At the DFT-r2SCAN level, ZrNi2Al5 [I4/mmm] shows a plasma frequency of 4.2 eV, a root-mean-square Fermi velocity of 0.58 ×10⁶ m/s, a DOS at E_F summed over both spin channels of 0.29 per eV per atom, a λ of 0.21, an electron–phonon transport coupling constant λ_tr of 0.24 and an energy below which phonons contribute 50% of the transport coupling constant λ_tr of 21 meV.

At the DFT-PBEsol level, EuGe3 [P63/mmc] shows a ħω_p for each spin channel of 3.4 eV, a DOS at E_F per spin channel of 0.28 per eV per atom, a λ_e-ph (spin-up and spin-down carriers, each) of 0.56 and a λ_tr (each spin) of 0.74.